Q: What does DFT-PBEsol give for Ge₃Si₁₃ (Cm) (+0.8% biaxial strain parallel to (001))?
A: The direction-averaged hole mass mh (harmonic mean) is 0.187 m₀.